Task: estimate the HSE06@PBE result for SiO2 (space group P6222).
Answer: calculated Eg 7.4 eV
When SiO2 (phase not stated) is measured, the band gap is 9.0 eV (300 K).